Calculated properties

Q: What does HSE06 give for a Si dangling bond (backed by two Si and one Ge, a model of the Pb1 centre) near the interface of SiO2/Si0.5Ge0.5(001) interface with the Si0.5Ge0.5 strained to Si (1.0 Å into the Si0.5Ge0.5 from interface 1, total charge +1, reaction: Si-H + H on an anion → bare Si + H2) (remark: one path at one site in one model; the reactants have a lower arrangement; this method missed its lab check)?
A: The forward barrier is 0.31 eV.

Q: What does HISS give for a Ga dangling bond (backed by two As and one O) near the interface of Al2O3 on Ga-terminated GaAs(001) (0.5 Å into the GaAs from interface 2, the lower cation-terminated (001) face of GaAs against Al2O3, total charge +1, reaction: Ga-H + H on an anion → bare Ga + H2) (remark: one path at one site in one model; not checked against measurements)?
A: The forward barrier is 1.03 eV, the reverse barrier is 0.26 eV and the reaction energy (final less initial state) is 0.77 eV.

Q: What does HSE06 give for near-interface oxygen vacancy in a-HfO2/a-SiO2 (5.4 Å into the amorphous SiO2 from interface 1, total charge 0, reaction: Si-Si + H2 → Si-H + H-Si) (remark: one path at one site in one model; not checked against measurements)?
A: The forward barrier is 3.38 eV.

Task: estimate the HSE06 result for an O vacancy near the interface of amorphous Al2O3 on amorphous InGa3Zn2O8 (1.2 Å into the amorphous Al2O3 from interface 1, total charge 0, reaction: the O vacancy + H2 → 2 H on its cations) (remark: one path at one site in one model; not checked against measurements).
Answer: forward barrier 0.52 eV